Simulation summary

Si0.5Ge0.5(100)-(2×1) surface, each dimer atom capped by one H, etch step (*Ge)2(*SiH)GeH + F2(g) → (*Ge)2GeHF + *SiHF (F2 breaking the Ge-Si dimer bond), 1.22 nm^2 surface supercell / r²SCAN+rVV10 (remark: one random arrangement of the alloy) / d(Ge–F) of the new bond in the product: 1.77 Å / d(Si–F) of the new bond in the product: 1.60 Å
β-phase Si3N4 (0001) surface functionalized with NH2 at 6.0 groups/nm² and NH at 6.0 groups/nm², etch step (*N)2GeF2 + HF(g) + H2O(g) → (*N)GeF3···*NH + H2O(g) (HF adding across the Ge-N back bond, with H2O as the proton's relay; once the site has reacted with 1 HF; Ge in place of the reacting Si atom; the site also has a dative bond to *NH2), supercell cross-section 1.50 nm² / r²SCAN+rVV10 / newly formed Ge–F bond distance in the product state: 1.88 Å / newly formed N–H bond distance in the product state: 1.03 Å